First-principles data

Li4IrO5 [I4/m] / r²SCAN / crystallographic density Dx: 5.78 g cm⁻³ / E_coh per atom: 4.40 eV atom⁻¹
TaO₂F [#123] / r2SCAN+rVV10 / crystallographic density Dx: 6.41 g cm⁻³ / E_hull (compound itself excluded from the hull): 146 meV atom⁻¹ / E_coh per atom: 6.86 eV atom⁻¹